First-principles data

Task: estimate the DFT-r2SCAN result for diffusion of the pair of substitutional Zn and a vacancy on Ru sites along the Σ3 (112)[1-10] symmetric tilt grain boundary in CsCl-type RuAl (remark: not checked against measurements).
Answer: energy of the defect at the boundary minus that of the same defect in bulk RuAl -0.66 eV

Task: estimate the DFT-PBEsol result for diffusion of the interstitial H along the coincidence interface of RuAl(110) with Ti-terminated TiN(111) (matched at 13:21 surface cells, rotated by 11.3°, TiN strained by 1.7% and -1.2%) (remark: the same calculation in r2SCAN missed its lab check; an idealized interface).
Answer: energy of the defect at the boundary minus that of the same defect in bulk RuAl -0.65 eV